Rb4Au3Br (space group P4/mmm); r²SCAN; average volume per atom 35.0 A^3/atom
ordered In0.5Al0.5O (space group No. 166); r²SCAN; bulk modulus K 168 GPa
dibarium titanate (space group No. 62), temperature: 300; HSE; maximum directional lattice thermal conductivity κ_lat at T = 300 K with the HSE06 hybrid functional 2.22 W/(m K); average lattice thermal conductivity without isotope scattering at 300 K from the Boltzmann transport equation using HSE06 2.02 W/(m K); four-phonon scattering fraction for heat-carrying phonons at 300 K (BTE, HSE06) 7.9 %; thermal-conductivity-weighted median phonon mean free path at 300 K from HSE06 BTE calculations 27.1 nm; 300 K lattice thermal conductivity (LTC) along a from the Peierls–Boltzmann equation using HSE06 2.22 W/(m K); lattice thermal conductivity along the b axis at 300 K from the Boltzmann transport equation with HSE06 1.66 W/(m K)
RaN4 (radium nitride) (space group No. 62); r²SCAN; bulk modulus K 31 GPa
zinc-blende MgSe (space group F-43m), temperature: 300, mass of: Se, mass: 127.6; Boltzmann equation in r²SCAN+rVV10, with Se's mass set to 127.6; share of κ_lat due to interband phonon tunnelling at 300 K (r2SCAN, Boltzmann equation, mass substitution on one element) 0.63 %; Γ_4ph/Γ_total of heat-carrying phonons at 300 K (r2SCAN, BTE, mass of one element changed) 14.7 %; phonon MFP at 50% κ_L accumulation at 300 K from the r2SCAN BTE with the atomic mass of one element modified 80.8 nm; r2SCAN phonon thermal conductivity in the a direction at 300 K from Boltzmann transport theory with one element's mass artificially altered 23.20 W/(m K); r2SCAN lattice thermal conductivity κ_lat in the b direction at 300 K from the Boltzmann transport equation with one element's mass altered 23.20 W/(m K); κ_ph ∥ c (300 K, phonon BTE, DFT-r2SCAN, modified mass for one element) 23.20 W/(m K)
SiC (space group Pbca); G0W0@r²SCAN, with spin-orbit coupling where it matters, at 300 K; valence-band density of states mass from G₀W₀ 0.90 mₑ
Rb4Na2PdGe2S8 (space group No. 2); rev-vdW-DF2; volumetric mass density 3.23 g/cm^3; E_hull (compound itself excluded from the hull) 11 meV/atom
K2Ag2Au intermetallic (space group No. 71); r²SCAN; r2SCAN square-wire resistivity ρ (w = 8 nm, T = 300 K) 23.5 μΩ cm
AlSiCN (space group Pmn21); r²SCAN+rVV10; enthalpy of formation -0.94 eV per atom
InPF6 (space group R-3); r²SCAN; bulk modulus K 19 GPa
Na2GeS3 (space group No. 41); r²SCAN; electron DOS mass 0.66 mₑ; DOS effective mass m_d* for holes 1.26 mₑ; smallest vertical gap to the next band up among states near the conduction band edge 0.26 eV; electron effective mass in the lightest direction 0.66 mₑ; maximum directional electron effective mass 0.89 mₑ; energy separation between the CBM and the opposite-spin conduction band edge 0.00 eV
Li2Zr2N3 (space group R-3m); r²SCAN+rVV10; calculated E_g 0.00 eV
CsZnScS3 (space group Cmcm); r²SCAN+rVV10; enthalpy of formation -1.70 eV per atom
NbMo6N4 (space group C2/m), (20-3) surface; r²SCAN; surface formation energy 1.99 J/m^2
CdIn2TiO6 (cadmium indium titanium oxide) (space group No. 146); HSE; calculated E_g 3.81 eV
Mn16Ge3SbTe8 (space group No. 12), double counting: fixed, bands: r2scan, kelvin: 600; r²SCAN+DMFT at 600 K with a fixed double counting; sensitivity of the electrical resistivity to a factor-of-ten decrease in the assumed scattering rate 3 %; DMFT power factor in the paramagnetic state at 600 K 0.2 μW/(cm K²); electronic contribution to the thermal conductivity of the paramagnetic phase at 600 K (DMFT) 1.5 W/(m K)
LiHgAsS4 (space group I-4), (110) surface; r²SCAN+rVV10; surface formation energy 0.41 J/m^2
Pd5P8S2 (space group No. 14); HSE; calculated E_g 1.32 eV
Cs4ZnGa2SnTe8 (space group No. 9); r²SCAN; volumetric mass density 4.72 g/cm^3; E_hull (compound itself excluded from the hull) 2 meV/atom; energy of cohesion 2.81 eV per atom
Al10Si2O19 (space group No. 6); HSE; calculated E_g 5.79 eV
berlinite (aluminium orthophosphate); r²SCAN; total magnetic moment per atom 0.00 μB per atom
Rb3Ba4AgHf4Nb4O24 (space group No. 215); r²SCAN; enthalpy of formation -3.11 eV per atom
Hg2Ni3O8 (mercury nickel oxide) (space group No. 12), temperature: 300; r²SCAN+U+rVV10; largest principal value of the r2SCAN+U BTE lattice thermal conductivity tensor at 300 K 9.28 W/(m K); average κ_L at 300 K without isotope scattering (r2SCAN+U, phonon BTE) 7.05 W/(m K); r2SCAN+U BTE 4ph share of heat-carrying phonon scattering at T = 300 K 4.7 %; r2SCAN+U BTE phonon MFP at 50% thermal conductivity accumulation at 300 K 31.7 nm; κ_ph,a (300 K, r2SCAN+U BTE) 6.28 W/(m K); lattice thermal conductivity along the b axis at 300 K (BTE, r2SCAN+U) 6.02 W/(m K)
Dy2O3 (space group P-3m1), temperature: 300; r²SCAN; κ_L along the highest-κ direction at 300 K (r2SCAN, BTE) 5.96 W/(m K); average lattice thermal conductivity κ_L at 300 K without isotope scattering (Boltzmann transport equation, r2SCAN) 5.86 W/(m K); proportion of heat-carrying phonon scattering due to four-phonon interactions in an r2SCAN BTE calculation at 300 K 13.0 %; phonon mean free path at which the normalized cumulative κ_L reaches 0.5 (BTE with r2SCAN, T = 300 K) 15.5 nm; κ_L along a at 300 K (BTE, r2SCAN) 5.96 W/(m K); b-axis lattice thermal conductivity at 300 K from the Boltzmann transport equation with r2SCAN 5.96 W/(m K)